Computed values

At the ωB97X level, the hafnium zirconium oxide HfZr3O8 [C222] (on the lattice of HfTi3O8) shows a theoretical bandgap energy of 11.1 eV.
According to GGA-PBEsol, RuPb2 intermetallic [I4/mcm] (at 4.5 GPa) (remark: without LO-TO splitting) has a top zone-centre optical mode of 201 cm⁻¹.